Calculated properties

DD-RSH-CAM predicts that Fe substituting for Si in alpha-quartz SiO2 (P3221) has a d_NN(Fe–O) at q = -1 of 1.82 Å, a Fe displacement from the ideal lattice site, charge state -1 of 0.15 Å, a d_NN(Fe–O) at q = -2 of 1.94 Å and a Fe displacement from the ideal lattice site, charge state -2 of 0.21 Å.
r2SCAN gives an In atom (neighbours O at 2.09, 2.15, 2.17 and 2.19 Å; nearest metal Zn at 2.91 Å; 2.23 Å from the defect) at an O vacancy (charge +1; the missing O was bonded to 1 In, 1 Ga and 1 Zn; nearest metals Ga at 1.7 Å, In at 2.2 Å, Zn at 3.0 Å, Zn at 3.4 Å and Zn at 3.8 Å) in low-density amorphous InGaZnO4 (5.24 g/cm³) (remark: not checked against measurements; a learned potential made the glass; this method's Ga and In couplings were 30 to 70% too small in two measured radicals; the isotropic part lacks core polarization; this form is never the stable one in HSE06) an a_iso(¹¹⁵In) of 497 MHz, a principal value of A(¹¹⁵In) with the smallest magnitude of 456 MHz, a principal hyperfine parameter A_ii of ¹¹⁵In (second largest in magnitude) of 461 MHz and a ¹¹⁵In hyperfine coupling tensor principal component (largest in magnitude) of 574 MHz.